GeBiSbSe4 (space group Pm), Pm order with 56% unlike pairs by r2SCAN+rVV10 → relative energy taking the Pm atomic ordering with 67% unlike-species pairs as zero -2.252 meV per atom
trigonal CdSnSe2 (space group P3m1, No. 156) by r2SCAN+rVV10 → formation energy -0.37 eV per atom